Computed values

bulk diffusion of F in fcc Cu by PBEsol (remark: the same calculation in r2SCAN missed its lab check) → vacancy-mediated migration barrier of substitutional F on Cu sites, as an F–vacancy pair 1.06 eV, hopping barrier of interstitial F 0.21 eV